Simulation summary

DFT-r2SCAN gives Cu6S8SnW [F-43m, No. 216] a calculated band gap with spin-orbit coupling of 0.74 eV.